Mg7Ru2O9 [P-31m, no. 162] by HSE -> computed band gap Eg 2.88 eV
BeSi4O9 [C2, no. 5] by HSE -> smallest HSE06 direct gap between the first and second conduction bands near the band edge (up to 5 eV) 1.51 eV
alpha-IrSn4 by r²SCAN -> volumetric mass density 9.49 g/cm³, E_hull (compound itself excluded from the hull) 13 meV/atom, E_coh 4.20 eV atom⁻¹, N(EF) 0.25 per eV per atom
CsSi2P3 [P-4m2, no. 115] by r²SCAN+rVV10 -> volumetric mass density 3.29 g/cm³, E_coh 3.92 eV atom⁻¹
antimony selenobromide [P21/m, no. 11], (001)-oriented surface by r²SCAN+D4 -> surface energy per unit area 0.10 J/m²
InSn2Bi [Pmmn], (101) surface by r²SCAN+rVV10 -> E_vac − EF 3.99 eV
SnSO4 [Pnma] by r²SCAN -> volumetric mass density 3.99 g/cm³, E_hull (compound itself excluded from the hull) 45 meV/atom, E_coh 4.39 eV atom⁻¹; vs measured: density = 4.15 g/cm³ (experimental, not X-ray)
MgCd3Te4 [I-42m, no. 121] by HSE -> computed band gap Eg 1.95 eV
LiAlSn2F12 [R-3, no. 148] by r²SCAN -> G 34 GPa, Young modulus 74 GPa
LiBa24Sb6I29 [Cm, no. 8], (010)-oriented surface by r²SCAN -> surface energy per unit area 0.33 J/m²
Mg18Ni8CdInSb8Te12 [Pm, no. 6] by r²SCAN -> magnetic moment per atom 0.00 μB/atom
NaPd6O8 [Pm-3] by r²SCAN -> computed band gap Eg 0.00 eV
Ga4AsP3 [P-43m, no. 215] by r²SCAN+rVV10 -> G 55 GPa, Young modulus 136 GPa
Ni3IrPt2 [C2/m] by r²SCAN -> G 120 GPa, Young modulus 308 GPa
Pt2GaGeSe8 [P2/m, no. 10] by r²SCAN+D4 -> mean atomic volume 21.2 Å^3/atom
Y2Sc2O4(OH)2Se [R-3m, no. 166], (0001)-oriented surface by HSE06, as a correction to r²SCAN+rVV10 -> ionization energy of the lowest-energy surface (HSE06) 1.62 eV, electron affinity χ calculated with HSE06 -0.92 eV
Ta5Tl2Te2 [I4/mmm, no. 139] by GGA-PBEsol -> mean atomic volume 22.2 Å^3/atom
cubic Laves phase LaIr2 by r²SCAN -> √⟨v_F²⟩ 3.99 10⁵ m/s, a-axis plasma frequency 2.51 eV, ωp,b 2.51 eV, c-axis plasma energy ħω_p 2.51 eV
V2P4S13 [P-1, no. 2] by r²SCAN+rVV10 -> E_form -0.52 eV atom⁻¹
AgInSi2As4 [I-4, no. 82] by r²SCAN -> magnetic moment per atom 0.00 μB/atom
Sr4GeS2 [I41/amd] by r²SCAN -> mean atomic volume 32.0 Å^3/atom
Cs6Pb6Ti4Si2O21 [P-31m, no. 162] by r²SCAN -> mean atomic volume 20.4 Å^3/atom
Y2AlCr2F15 [Pba2, no. 32], (001)-oriented surface by r²SCAN -> intramolecular bond distance in adsorbed CO 1.118 angstrom
Bi6Al5IrW6O36 [P321, no. 150] by r²SCAN (remark: with spin-orbit coupling) -> E_hull (compound itself excluded from the hull) 55 meV/atom